Calculated properties

[rev-vdW-DF2] amorphous SiO₂ surface carrying 4.1 × 10¹⁴ OH/cm², band of the O-C stretch of CH3 bonded to O (one mode per cell) at the reacting site after the step O-H* + SiMe3(OMe) → O-SiMe2(OMe)* + CH4, 1.5 nm² cell (remark: one small patch, and a learned potential made the glass; the product may have lower forms): average length of the bonds undergoing the stretching vibration = 1.443 Å
[DFT (PBEsol)] amorphous InGaZnO₄ surface carrying 6.9 × 10¹⁴ OH/cm², band of the W-O stretch of O bonded to Ga and W (mixed with the Ga-O stretch of O bonded to Ga and W; one mode per cell) at the reacting site after the step O-WF5* + H2O → O-WF4(OH)* + HF (earlier: WF6 binds at O-H and loses F as HF), 1.2 nm² cell (remark: one small patch, and a learned potential made the glass; the product may have lower forms): average length of the bonds undergoing the stretching vibration = 1.807 Å
[DFT (PBEsol)] β-Si₃N₄(0001) functionalized with NH₂ at 6.0/nm² and NH at 6.0/nm², band of the free N-H stretch of hydrogen-bonded NH2 bonded to Hf and Si (the lower in wavenumber of 2 such; one mode per cell) at the reacting site before the step N-H* + N-Hf(NH2)3* → (N)2Hf(NH2)2* + NH3 (earlier: HfCl4 binds at N-H and loses Cl as HCl, then NH3 replaces the grafted group's Cl with NH2, releasing HCl (three times)), 1.5 nm² cell: average length of the bonds undergoing the stretching vibration = 1.028 Å
[rev-vdW-DF2] bare Ru(0001), band of the Ni-C stretch of C bonded to Ni and O (one mode per cell) at the reacting site after the step Ni(CO)4 → Ni(CO)3* + CO*, 1.0 nm² cell (remark: the product may have lower forms): average length of the bonds undergoing the stretching vibration = 1.775 Å
[rev-vdW-DF2] H/Si(110) (H-capped everywhere but the reacting site), band of the antisymmetric Ge-H stretch of GeH3 bonded to Si (one mode per cell) at the reacting site after the step Ge2H6(g) → GeH3* + GeH3* (at two bonded surface atoms (bare Si and bare Ge)), 1.3 nm² cell (remark: the product may have lower forms): average length of the bonds undergoing the stretching vibration = 1.545 Å
[r2SCAN+rVV10] hydroxylated α-Al₂O₃(0001) slab bearing 15.3 bridging OH per square nanometer of surface, band of the O-H stretch of OH bonded to two Al (one mode per cell) at the reacting site after the step O-SiMe3* + TiCl4 → O-TiCl3* + SiMe3Cl (earlier: SiMe3(NMe2) binds at O-H and loses NMe2 as HNMe2), 1.4 nm² cell (remark: the product may have lower forms): average length of the bonds undergoing the stretching vibration = 0.959 Å, longitudinal interatomic force constant (Cartesian IFC) of the bond = 50.5 eV/Å²
[DFT (PBEsol)] (1̄11) facet of monoclinic HfO₂ hydroxylated to 2.3 terminal and 2.3 bridging OH sites per nm², band of the O-H stretch of hydrogen-bonded OH bonded to two Hf (3 modes per cell) at the reacting site before the step O-H* + TaCl5 → O-TaCl4* + HCl, 1.3 nm² cell: average length of the bonds undergoing the stretching vibration = 1.030 Å